Calculated properties

Crystal	Symmetry	Case	Method	Remark	Surface energy σ [J/m²]
SrPd2Sb	Pnma	(100) surface, 3.9 Å film	HSE06	doubtful: it includes the strain energy of another functional's geometry	0.88
Zr2TiAl3	P63/mmc	(10-10) slab, slab thickness = 14.0 Å	PET-MAD-S 1.6 (machine-learned potential)	-	1.80
WGe2 (tungsten digermanide)	I4/mmm	(101) slab, slab thickness = 6.1 Å	LDA	doubtful: it includes the strain energy of another functional's geometry	1.98
YAgAl	P-6m2	(11-20) slab, slab thickness = 9.1 Å	MACE-MPA-0 (machine-learned potential)	doubtful: the cells may differ in a second way, such as a distortion that only some of them made, so their differences needn't come from the stated change	1.07